Computed values

[r2SCAN] orthorhombic Bi₄O₄TeSe [Cmmm]: me* = 0.16 m0